Simulation summary

Q: What does transition-state theory on HSE06-D3(BJ)//r2SCAN+rVV10 give for the etch step (*Si)GeCl3 → *SiCl + GeCl2(g) (GeCl2 leaving; once the site has reacted with 2 Cl2; Ge in place of the reacting Si atom) on Si(100)-(2×1), with one Cl on each dimer atom (1.18 nm² cell) (remark: r2SCAN+rVV10 missed its lab check on barriers; includes the strain of a crowded layer)?
A: The log10 of the first-order rate constant in s⁻¹ for barrier crossing from an intermediate at 25 °C is 9.1, the log10 of the first-order rate constant in s⁻¹ for barrier crossing from an intermediate at 250 °C is 10.7 and the log10 of the first-order rate constant in s⁻¹ for barrier crossing from an intermediate at 600 °C is 11.5.

Q: What does transition-state theory on ωB97M-V//r2SCAN+rVV10 with a CCSD(T) cluster correction give for the reaction SiH2* → Si* + H2(g) (elimination from an adsorbed fragment; the group's H leaves with one of its own H atoms) bridging the two atoms of one dimer (Ge and Ge) on otherwise H-passivated Si(001)-2×1 surface with Ge as the topmost atomic layer (surface supercell of 2.36 nm²) (remark: not checked against measurements; a higher saddle may lie on the way)?
A: The log k (base 10, s⁻¹), 400 °C is -1.1, the log k (base 10, s⁻¹), 600 °C is 2.1, the log k (base 10, s⁻¹), 800 °C is 4.2 and the log k (base 10, s⁻¹), 1000 °C is 5.5.

Q: What does transition-state theory on r2SCAN+rVV10 give for the reaction O-H* + SiH2I2 → O-SiH2I* + HI (first ligand exchange) on amorphous SiO₂ with 4.1 OH/nm² (surface supercell of 1.45 nm²) (remark: this method missed its lab check on barriers; one patch of a glass that a learned potential made)?
A: The log10[k(300 °C)/s⁻¹], starting from the adsorbed state is 4.2 and the log10[k(400 °C)/s⁻¹], starting from the adsorbed state is 5.2.